Calculated properties

Calculations on K2PaIrO6 (Fm-3m) with r²SCAN yield a theoretical VBM–CBM gap of 0.00 eV. With r²SCAN+rVV10, we obtain for TaRhTe₄ (Pmn2₁) a ρ × λ (worst axis) of 294 ×10⁻¹⁶ Ω m². Experimentally, Y2Mo3O12 (phase not stated) has a refractive index of 2.031 (at 589 nm). Calculations on yttrium molybdate (C2/c) with r²SCAN shifted to the HSE06 gap yield a long-wavelength refractive index of 2.11, an ε∞ of 4.47, a RI at 589 nm of 2.17, a double refraction at long wavelengths of 0.094, an optical anisotropy Δn (589 nm) of 0.104 and an Abbe number (νd) of 26. Calculations on Sr₂Mg₁₆Zn (R3m) with r²SCAN yield a modulus of rigidity of 23.3 GPa, an elastic modulus of 57.2 GPa, a negative ratio of transverse to axial strain of 0.22, a ρ of 2.18 g/cc, a bulk modulus B of 34.6 GPa and an A^U of 0.13.